Within r2SCAN, Ag2V2O7 (C2/m) (remark: has imaginary modes) is found to have a lowest phonon frequency ω_min (imaginary shown as negative) of -38 cm⁻¹, a highest lattice vibrational frequency of 968 cm⁻¹ and a highest zone-centre LO frequency of 965 cm⁻¹.
Within r2SCAN, WSiO5 (C2/c) (remark: has imaginary modes) is found to have a lowest phonon frequency ω_min (imaginary shown as negative) of -205 cm⁻¹, a highest lattice vibrational frequency of 1153 cm⁻¹ and a highest zone-centre LO frequency of 1150 cm⁻¹.
Within r2SCAN, CaHfF6 (Cmme) (remark: has imaginary modes) is found to have a lowest phonon frequency ω_min (imaginary shown as negative) of -36 cm⁻¹, a highest lattice vibrational frequency of 616 cm⁻¹ and a highest zone-centre LO frequency of 616 cm⁻¹.
barium metatantalate (Pmma) was studied in r2SCAN (remark: has imaginary modes), where its lowest phonon frequency ω_min (imaginary shown as negative) equals -102 cm⁻¹, its highest lattice vibrational frequency equals 962 cm⁻¹ and its highest zone-centre LO frequency equals 922 cm⁻¹.
Within r²SCAN+U, MgW4O12 (P-42m) (remark: has imaginary modes) is found to have a lowest phonon frequency ω_min (imaginary shown as negative) of -163 cm⁻¹.
antifluorite potassium hexachloropalladate was studied in r2SCAN (remark: has imaginary modes), where its lowest phonon frequency ω_min (imaginary shown as negative) equals -13 cm⁻¹, its highest lattice vibrational frequency equals 357 cm⁻¹ and its highest zone-centre LO frequency equals 355 cm⁻¹.
Within r2SCAN, BaCaZnF6 (Imma) (remark: has imaginary modes) is found to have a lowest phonon frequency ω_min (imaginary shown as negative) of -56 cm⁻¹ and a highest lattice vibrational frequency of 514 cm⁻¹.
Na4Ag3Cl8 (C2/m) was studied in r2SCAN (remark: has imaginary modes), where its lowest phonon frequency ω_min (imaginary shown as negative) equals -28 cm⁻¹.
K3PtHS2O6Cl2 (Cmc21) was studied in r2SCAN (remark: has imaginary modes), where its lowest phonon frequency ω_min (imaginary shown as negative) equals -492 cm⁻¹, its highest lattice vibrational frequency equals 1577 cm⁻¹ and its highest zone-centre LO frequency equals 1577 cm⁻¹.
In(SeO3)F (P21/m) was studied in r2SCAN (remark: has imaginary modes), where its lowest phonon frequency ω_min (imaginary shown as negative) equals -47 cm⁻¹, its highest lattice vibrational frequency equals 879 cm⁻¹ and its highest zone-centre LO frequency equals 879 cm⁻¹.
Within r²SCAN+rVV10, SrYAuSe3 (Cmcm) (remark: has imaginary modes) is found to have a lowest phonon frequency ω_min (imaginary shown as negative) of -20 cm⁻¹, a highest lattice vibrational frequency of 217 cm⁻¹ and a highest zone-centre LO frequency of 217 cm⁻¹.
Within r2SCAN, ScInO3 (Pnma) (remark: has imaginary modes) is found to have a lowest phonon frequency ω_min (imaginary shown as negative) of -139 cm⁻¹, a highest lattice vibrational frequency of 728 cm⁻¹ and a highest zone-centre LO frequency of 728 cm⁻¹.
Within r²SCAN+U, Ba3MgU2O9 (P-3m1) (remark: has imaginary modes) is found to have a lowest phonon frequency ω_min (imaginary shown as negative) of -94 cm⁻¹, a highest lattice vibrational frequency of 773 cm⁻¹ and a highest zone-centre LO frequency of 770 cm⁻¹.
Ba2Al2O5 (Imma) was studied in r2SCAN (remark: has imaginary modes), where its lowest phonon frequency ω_min (imaginary shown as negative) equals -87 cm⁻¹, its highest lattice vibrational frequency equals 939 cm⁻¹ and its highest zone-centre LO frequency equals 939 cm⁻¹.
ZnInAlF6 (Imma) was studied in r2SCAN (remark: has imaginary modes), where its lowest phonon frequency ω_min (imaginary shown as negative) equals -45 cm⁻¹, its highest lattice vibrational frequency equals 702 cm⁻¹ and its highest zone-centre LO frequency equals 688 cm⁻¹.
high tridymite (silicon dioxide) was studied in r2SCAN (remark: has imaginary modes), where its lowest phonon frequency ω_min (imaginary shown as negative) equals -87 cm⁻¹, its highest lattice vibrational frequency equals 1292 cm⁻¹ and its highest zone-centre LO frequency equals 1292 cm⁻¹.
Within r2SCAN, CaBi2O4 (Imma) (remark: has imaginary modes) is found to have a lowest phonon frequency ω_min (imaginary shown as negative) of -171 cm⁻¹ and a highest lattice vibrational frequency of 536 cm⁻¹.
Within r2SCAN, Sr2InSbO6 (C2/m) (remark: has imaginary modes) is found to have a lowest phonon frequency ω_min (imaginary shown as negative) of -71 cm⁻¹ and a highest lattice vibrational frequency of 755 cm⁻¹.
CaVO3 (P-1) was studied in r²SCAN+U (remark: has imaginary modes), where its lowest phonon frequency ω_min (imaginary shown as negative) equals -75 cm⁻¹.
Sr2Ru3O10 (P-1) was studied in r2SCAN (remark: has imaginary modes), where its lowest phonon frequency ω_min (imaginary shown as negative) equals -169 cm⁻¹, its highest lattice vibrational frequency equals 768 cm⁻¹ and its highest zone-centre LO frequency equals 760 cm⁻¹.
SrTiGeO5 (C2/c) was studied in r2SCAN (remark: has imaginary modes), where its lowest phonon frequency ω_min (imaginary shown as negative) equals -105 cm⁻¹ and its highest lattice vibrational frequency equals 873 cm⁻¹.
SrZnF4 (Cmc21) was studied in r2SCAN (remark: has imaginary modes), where its lowest phonon frequency ω_min (imaginary shown as negative) equals -29 cm⁻¹, its highest lattice vibrational frequency equals 519 cm⁻¹ and its highest zone-centre LO frequency equals 506 cm⁻¹.
Within r²SCAN+rVV10, SrCaMnSe3 (Cmcm) (remark: has imaginary modes) is found to have a lowest phonon frequency ω_min (imaginary shown as negative) of -30 cm⁻¹, a highest lattice vibrational frequency of 268 cm⁻¹ and a highest zone-centre LO frequency of 268 cm⁻¹.
LaBiO3 (P21/c) was studied in r2SCAN (remark: has imaginary modes), where its lowest phonon frequency ω_min (imaginary shown as negative) equals -20 cm⁻¹, its highest lattice vibrational frequency equals 572 cm⁻¹ and its highest zone-centre LO frequency equals 572 cm⁻¹.
Within r²SCAN+rVV10, Bi2Te3-type In2Te3 (R-3m) (remark: has imaginary modes) is found to have a lowest phonon frequency ω_min (imaginary shown as negative) of -38 cm⁻¹ and a highest lattice vibrational frequency of 157 cm⁻¹.
Sr2MgH6 (P-3m1) was studied in r2SCAN (remark: has imaginary modes), where its lowest phonon frequency ω_min (imaginary shown as negative) equals -215 cm⁻¹ and its highest lattice vibrational frequency equals 1332 cm⁻¹.
Within r²SCAN+rVV10, Rb3Cd2Cl7 (I4/mmm) (remark: has imaginary modes) is found to have a lowest phonon frequency ω_min (imaginary shown as negative) of -33 cm⁻¹, a highest lattice vibrational frequency of 307 cm⁻¹ and a highest zone-centre LO frequency of 291 cm⁻¹.
Within r²SCAN+U, SrCaFeO4 (I4mm) (remark: has imaginary modes) is found to have a lowest phonon frequency ω_min (imaginary shown as negative) of -329 cm⁻¹.
Within r²SCAN+rVV10, SrLaAuSe3 (Cmcm) (remark: has imaginary modes) is found to have a lowest phonon frequency ω_min (imaginary shown as negative) of -16 cm⁻¹, a highest lattice vibrational frequency of 197 cm⁻¹ and a highest zone-centre LO frequency of 197 cm⁻¹.
BaAg4S3 (Cmcm) was studied in r2SCAN (remark: has imaginary modes), where its lowest phonon frequency ω_min (imaginary shown as negative) equals -31 cm⁻¹, its highest lattice vibrational frequency equals 295 cm⁻¹ and its highest zone-centre LO frequency equals 280 cm⁻¹.
strontium zinc tantalate (P-3m1) was studied in r2SCAN (remark: has imaginary modes), where its lowest phonon frequency ω_min (imaginary shown as negative) equals -142 cm⁻¹ and its highest lattice vibrational frequency equals 885 cm⁻¹.
Within r2SCAN, Ca2MgAsN (P4/mmm) (remark: has imaginary modes) is found to have a lowest phonon frequency ω_min (imaginary shown as negative) of -94 cm⁻¹.